{"formula": "the aqueous oxidation of the Si-H bond of Si(OSiH3)2(SiH3)-H (a cluster model of silicon's native oxide) by peracetic acid with HF", "case": "3 further explicit waters, etchant at 1 mol/L, its parts already together, multistep oxidation", "xc": "LC-ωPBE-D3(BJ)/SMD//B3LYP-D4", "remark": "this method missed its lab check", "Δ‡G at 25 °C (greatest increase from the reactants or any preceding local minimum) [kJ/mol]": 116.6, "log10 of the reaction rate per bond in 1/s from the Eyring equation at 25 °C with the preassociated etchant complex at 1 M": -7.6}
{"formula": "cluster-model (Si10, H-capped, (100)-like) edge SiH(OH)-Si bond under oxidation by H2O2 with HF in aqueous solution", "case": "nonconcerted oxidation, 3 additional explicit H₂O, 1 M preformed etchant complex", "xc": "LC-ωPBE-D3(BJ)/SMD//B3LYP-D4", "remark": "this method missed its lab check", "G(reactant complex) − G(separated reactants) at 25 °C [kJ/mol]": 13.1, "free energy of activation from the separated reactants to the first transition state at 25 °C (Si–O bond formation with 5 hydrogen transfers) [kJ/mol]": 53.3, "ΔG_IM relative to the sum of the isolated reactants (adduct intermediate, T = 25 °C) [kJ/mol]": 38.1, "free energy of the second transition state (formation of the Si-O bond, cleavage of the Si-Si and O-O bonds and 3 hydrogen transfers) with respect to the isolated reactants at 25 °C [kJ/mol]": 92.1, "G(product complex) − G(separated reactants) at 25 °C [kJ/mol]": -477.4}
{"formula": "zero-bias junction of FE Hf0.5Zr0.5O2(001) (Pca2_1) with Ti-terminated TiN(111) on both sides", "case": "8 cation planes thick, ordered alloy, rock-salt TiN strained to fit the film, abrupt single-domain model, polarization counted from cubic fluorite, with 1/2 O added and 1/2 H added for each outermost cation at its top interface, polarized toward the top interface", "xc": "r2SCAN+rVV10", "remark": "not checked against measurements; the reference film became distorted at an interface; includes any change in the interface's reconstruction", "interface hydroxylation energy vs. O2 and H2 at 0 K, without corrections [eV per OH added]": -6.31}
{"formula": "bare W(110)", "case": "reaction TiCl3* → TiCl2* + Cl* (further dissociation; following TiCl4 → TiCl3* + Cl*; the grafted Ti is bonded to four W of the surface), 1.13 nm² cell", "xc": "r2SCAN+rVV10", "remark": "the starting surface has a lower form", "zero-point correction to ΔE_rxn [eV]": 0.01}
{"formula": "HCHO* → CH2* + O* on Ru(0001) with 2.9 trimethylenemethane units per nm² preadsorbed", "case": "1.02 nm² cell, tmm: trimethylenemethane", "xc": "r2SCAN+rVV10//rev-vdW-DF2", "remark": "the same calculation in rev-vdW-DF2 missed its lab check on clean surfaces' barriers; any barrier to entering the layer is left out", "E_TS − E(gas-phase reactant) [eV]": -0.15}
{"formula": "Gd-doped polar orthorhombic Hf0.5Zr0.5O2 (Pca2₁) with Gd on 12.5% of cation sites and charge-compensating vacancies on 3.12% of O sites", "case": "film orientation (111), biaxial strain +2%, one Hf14Zr14Gd4O62 SQS, switching path: uniform, via Pbcm, oxygen through the cation planes", "xc": "r2SCAN+rVV10", "remark": "the polar phase is strongly distorted; 4f levels left out", "average volume per cation in the transition-state structure [Å^3]": 34.65, "calculated bandgap (at the transition state) [eV]": 3.74}
{"formula": "amorphous Ga-Zn-O with Ga:Zn = 1:5", "case": "Ga atom (neighbours O at 1.78, 1.80 and 1.81 Å; nearest metal Zn at 2.87 Å; 1.88 Å from the defect) at an O vacancy (charge +2; the missing O was bonded to 2 Ga and 1 Zn; nearest metals Ga at 1.9 Å, Zn at 2.2 Å, Zn at 3.3 Å, Zn at 3.5 Å and Zn at 3.5 Å)", "xc": "LAK on r2SCAN geometries", "remark": "such values missed their lab check; a learned potential made the glass; includes a lasting rearrangement of the glass", "C_Q (e²qQ/h) of ⁷¹Ga [MHz]": 60.9, "quadrupole asymmetry parameter η": 0.13}
{"formula": "amorphous oxide with a metal composition of In:Ga:Zn = 1:4:1", "case": "Ga atom (bonded to 4 O; 3.82 Å from the defect) at an O vacancy (charge 0; the missing O was bonded to 3 Ga; nearest metals Ga at 1.2 Å, Ga at 1.7 Å, Ga at 3.0 Å, Zn at 3.1 Å and Ga at 3.5 Å)", "xc": "r2SCAN", "remark": "not checked against measurements; a learned potential made the glass; with the core hole its sign may differ", "Ga 1s BE shift (initial state only) vs. mean Ga BE of the defect-free film [eV]": -0.21, "Ga 1s BE shift (initial state only, same atom, defective minus pristine) [eV]": -0.05}
{"formula": "amorphous In-Ga oxide (In:Ga = 3:1)", "case": "In atom (bonded to 5 O at 2.04 to 2.30 Å), defect-free, quenched sample 6", "xc": "HSE06 on r2SCAN geometries", "remark": "such values missed their lab check, which had only other elements; a learned potential made the glass", "¹¹⁵In quadrupolar coupling constant C_Q [MHz]": -194}
{"formula": "β-Ga2O3 (010), clean surface", "case": "ligand transfer O* + TiF4 → O-TiF3* + F*, which hands F to a top Ga atom (originally bonded to 3 O), A = 1.37 nm² per surface cell", "xc": "r2SCAN+rVV10", "remark": "not checked against measurements; includes a rearrangement of the surface; other bonds change too; the surface is metastable, as it has a lower form", "E_rxn at the lowest-energy site found, separated reactants → product [eV]": -3.97}
{"formula": "alpha-Al2O3", "sg": "R-3c", "case": "Ca on Al's site next to interstitial Cu, charge +2, spin 1, about C1 symmetry, nucleus: O with 4 Al at 1.90 to 2.13 Å and 1 Cu at 1.92 Å, 1.92 Å from the atom with the most spin", "xc": "PBEsol on HSE06 geometries", "remark": "the sign means little, as η is near 1", "¹⁷O quadrupolar coupling constant C_Q [MHz]": -3.37}
{"formula": "Mo", "sg": "Im-3m, No. 229", "case": "Ru_Mo–Ru_Mo defect pair, periodic simulation cell of 108 sites", "xc": "RPBE on rescaled r2SCAN geometries", "remark": "not checked against measurements; only an order of magnitude, with no vibrational entropy", "log10 of the equilibrium association constant K = [XY]/([X][Y]) in dilute solution at 100 °C (pair and free-solute concentrations per host atom)": 2.2, "log10 of the equilibrium association constant K = [XY]/([X][Y]) in dilute solution at 400 °C (pair and free-solute concentrations per host atom)": 1.6}
{"formula": "the aqueous cleavage of the Si-Ge bond of Si(GeH3)3-GeH3 (a cluster model of SiGe) by water (helped by H3PO4)", "case": "3 further explicit waters, etchant at 1 mol/L, direct path with no adduct", "xc": "LC-ωPBE-D3(BJ)/SMD//B3LYP-D4", "remark": "this method missed its lab check", "G(reactant complex) − G(separated reactants) at 25 °C [kJ/mol]": 34.0, "G_rel of the intermediate after bond scission and attachment of a new group to the center (25 °C, reference: separated reactants) [kJ/mol]": 141.2, "relative Gibbs energy of TS2 (2 H transfers, 25 °C, separated reactants = 0) [kJ/mol]": 140.8, "G(product complex) − G(separated reactants) at 25 °C [kJ/mol]": 4.6}
{"formula": "the aqueous cleavage of the Si-N bond of Si(NHSiH3)2(NH2)-NHSiH3 (a cluster model of silicon nitride) by H2F3⁻", "case": "3 further explicit waters, etchant at 1 mol/L, associative path", "xc": "LC-ωPBE-D3(BJ)/SMD//B3LYP-D4", "remark": "this method missed its lab check", "G(reactant complex) − G(separated reactants) at 25 °C [kJ/mol]": -6.7, "G_rel of the 1st TS (forming Si–F bond, 25 °C, zero at separated reactants) [kJ/mol]": 29.7, "free energy of intermediate 1 (adduct) at 25 °C with respect to the separated reactants [kJ/mol]": -37.3, "relative Gibbs energy of TS2 (2 H transfers, 25 °C, separated reactants = 0) [kJ/mol]": -6.1, "Gibbs free energy of the second intermediate (adduct) relative to the separated reactants at 25 °C [kJ/mol]": -22.3, "Int3 adduct free energy vs. free reactants (25 °C) [kJ/mol]": -22.0}
{"formula": "wurtzite AlN", "sg": "P63mc", "case": "Hf on Al's site, net spin 0 μB at charge +1 and 1 μB at charge 0", "xc": "r2SCAN", "remark": "this method missed its lab check", "(+1/0) CTL above the VBM [eV]": 4.34, "(+1/0) CTL below the CBM [eV]": 0.57}
{"formula": "aqueous reaction in which HF breaks the Sn-O bond of the Sn(CH3)(OH)2-OSn(OH)2CH3 cluster (a model for a tin-oxo metal oxide resist)", "case": "extra explicit H2O: 3, etchant: 1 mol/L, path: alternative to lowest found, mechanism: metal binds incoming group first", "xc": "r2SCAN-D4/SMD//B3LYP-D4", "remark": "this method missed its lab check; the metal has fewer neighbors than in many solids, so may react far more easily than its film; the metal may hold too few waters; ωB97M-V's barriers on metals are below measured ones; forms with a further bridge, which can be much lower, were left out", "Δ‡G at 25 °C (greatest increase from the reactants or any preceding local minimum) [kJ/mol]": 25.2}